Calculated properties

[rVV10] Pt2S4Te2Zr (P3m1, no. 156): enthalpy of formation = -0.67 eV per atom
[r²SCAN] NiMoF6 (R-3): enthalpy of formation = -2.54 eV per atom
[LDA] Mg2S2Se3TeZn4 (C2, no. 5): enthalpy of formation = -0.82 eV per atom
[HSE06] Ba3Sb4Zn2 (C2/m, no. 12): enthalpy of formation = -0.90 eV per atom
[OFR2] Rh2PdSn (I4/mmm) (remark: doubtful: it includes the strain energy of another functional's geometry): enthalpy of formation = -0.27 eV per atom
[r²SCAN] Ti3NbC2N2 (Pmm2): enthalpy of formation = -0.90 eV per atom
[vdW-DF3-opt1] CdSr4Zn (Cmmm, no. 65): enthalpy of formation = -0.21 eV per atom
[r²SCAN] O8TiZn6 (Fm-3m, no. 225): enthalpy of formation = -1.84 eV per atom
[r²SCAN] Ag4GeSiTe6 (Cm, no. 8): enthalpy of formation = -0.09 eV per atom
[MACE-MPA-0 (machine-learned potential)] NPtTa3 (Pmmm, no. 47): enthalpy of formation = -0.70 eV per atom
[PBEsol] RuTi4 (I4/m, no. 87): enthalpy of formation = -0.32 eV per atom
[PBEsol] Pd3CuSn2 (P4/mmm): enthalpy of formation = -0.35 eV per atom
[r²SCAN] LiCdBiF6 (P3): enthalpy of formation = -2.67 eV per atom
[PBEsol] AuCoIn (Imma, no. 74): enthalpy of formation = 0.06 eV per atom
[PBEsol] Al4As3BN2 (I-4m2, no. 119): enthalpy of formation = -0.46 eV per atom
[PBEsol] HgTe2Tl2 (P21/m, no. 11): enthalpy of formation = -0.09 eV per atom